Calculated properties

crystal & symmetry & theory & result \\
\hline
Sr5Pb3 & I4/mmm & PBE & Debye characteristic temperature from elastic data 148.1 K \\
In4P3Bi & P-43m & PBE0 & calculated minimum vertical band gap 0.777 eV \\